First-principles data

r2SCAN predicts that YFeGe2 (R-3m, #166) (remark: not the ground state; doubtful; without LO-TO splitting) has an ω_max(Γ) of 258 1/cm.
PET-OMAD-S (machine-learned potential) predicts that YTaAl (P4/nmm, #129) (remark: without LO-TO splitting) has an ω_max(Γ) of 307 1/cm.